Simulation summary

compound & symmetry & system & theory & remark & result & lab value \\
\hline
Mo2CrPdN & P4/mmm & - & HSE06 & doubtful & calculated E$_{gap}$ 0.00 eV & - \\
NaRhS$_{2}$ & R$\bar{3}$m & - & PBEsol & - & bulk modulus K 72 GPa & - \\
post-perovskite MgGeO$_{3}$ & - & - & r2SCAN & - & formation enthalpy -2.26 eV atom⁻¹ & MgGeO3 (phase not stated): formation enthalpy -1208.3 kJ/mol (298 K) \\
Sc2TaFe & Imm2 & - & HSE06 & - & average volume per atom 18.1 Å3/atom & - \\
WGaCl6 & F-43m & - & PBEsol & without LO-TO splitting & maximum zone-center phonon frequency (no LO-TO splitting) 389 1/cm & - \\
Mg$_{3}$WPd$_{12}$ & P4/mmm & at 6 GPa & MACE-MPA-0 (machine-learned potential) & - & average volume per atom 15.0 Å3/atom & - \\
K$_{2}$O & - & two-dimensional crystal, on the lattice of Tl2O & optB88-vdW & - & minimum optical phonon frequency ω$_{min}$ at the Γ point (imaginary modes negative) 144.8 1/cm & - \\
RbLaSe2 & R-3m & on the lattice of RbLaS2 & PET-OMAD-S (machine-learned potential) & - & bulk modulus K 52 GPa & - \\
Ag$_{2}$TeCl$_{6}$ & R3 & R3 order with 33% unlike pairs & r²SCAN+D3(BJ) & - & formation enthalpy -0.65 eV atom⁻¹ & - \\
MoPt$_{3}$Si$_{5}$ & P3m1 & - & PET-OMat-S (machine-learned potential) & - & arithmetic mean of the Voigt and Reuss shear moduli 24.07 GPa; E$_{Hill}$ 68.57 GPa; elastic modulus C$_{11}$ 181.2 GPa; elastic modulus C$_{12}$ 133.1 GPa; elastic modulus C$_{13}$ 128.0 GPa; elastic modulus C$_{33}$ 225.6 GPa & - \\
Y$_{2}$Ga$_{2}$Se & R$\bar{3}$m & +3% biaxial strain in the (0001) plane, other dimensions held & MGGAC & - & electronic DOS in a window of about ±0.2 eV centered on the Fermi energy 0.202 states/eV per atom & - \\
C$_{4}$H$_{4}$N$_{8}$ & P2$_{1}$/c & at 4 GPa & HSE06+D3(BJ) & - & calculated E$_{gap}$ 3.14 eV & - \\
AgTi$_{7}$ & Fm$\bar{3}$m & - & AM05 & doubtful: it includes the strain energy of another functional's geometry & formation enthalpy 0.09 eV atom⁻¹ & - \\
V2Mn3Au & P63/mmc & - & MACE-MPA-0 (machine-learned potential) & without LO-TO splitting & maximum zone-center phonon frequency (no LO-TO splitting) 258 1/cm & - \\
Ba$_{3}$Mn$_{2}$O$_{5}$ & Immm & on the lattice of Ba3Cu2O5 & PBEsol & - & electronic DOS in a window of about ±0.2 eV centered on the Fermi energy 0.173 states/eV per atom; spin polarization near the Fermi level -6.30 %; highest spin magnetic moment among all atomic sites 2.867 μB & - \\
AuNiS2 & C2/c & - & optPBE-vdW & doubtful: it includes the strain energy of another functional's geometry & formation enthalpy -0.29 eV atom⁻¹ & - \\